DFT results

Within DFT (r2SCAN), K3Y2TiS6 in C2/m is found to have a net moment of 0.00 μB/atom.
Within DFT (r2SCAN), Mn4ZnC2As in P-6m2 is found to have a net moment of 0.00 μB/atom.
triclinic C<sub>16</sub>H<sub>28</sub>N<sub>2</sub>NiO<sub>8</sub> in P-1, triclinic was studied in r2SCAN+rVV10, where its net moment equals 0.04 μB/atom.
rhombohedral Na<sub>4</sub>PuSe<sub>8</sub>Y<sub>3</sub> in R-3m, rhombohedral was studied in r2SCAN+rVV10, where its net moment equals 0.00 μB/atom.
Within r2SCAN+rVV10, Fr2Rh3S4 in Fmmm is found to have a net moment of 0.33 μB/atom.
orthorhombic F<sub>6</sub>TiTl<sub>3</sub> in Immm, orthorhombic was studied in r2SCAN+U, where its net moment equals 0.10 μB/atom.
cubic MoNb<sub>3</sub>O<sub>12</sub>Sr<sub>4</sub> in Im-3m, cubic was studied in r2SCAN+U, where its net moment equals 0.05 μB/atom.
monoclinic Na<sub>3</sub>Pu<sub>2</sub>SbSe<sub>6</sub> in C2/m, monoclinic was studied in r2SCAN+rVV10, where its net moment equals 0.83 μB/atom.
Within r2SCAN+U, tetragonal Cu<sub>2</sub>F<sub>8</sub>NaYb in I422, tetragonal is found to have a net moment of 0.08 μB/atom.
Within DFT (r2SCAN), Ra3Am2O5Te in Pmmm is found to have a net moment of 0.00 μB/atom.
rhombohedral MnRh<sub>3</sub>Zn<sub>3</sub> in R-3m, rhombohedral was studied in DFT (r2SCAN), where its net moment equals 0.61 μB/atom.
orthorhombic Co<sub>10</sub>HfLa in Pmmm, orthorhombic was studied in DFT (r2SCAN), where its net moment equals 1.25 μB/atom.